Calculated properties

crystal	theory	remark	static k value
melt-quenched amorphous Ga17Ge23Se60 (at.%)	r²SCAN	a learned potential made the glass	12.3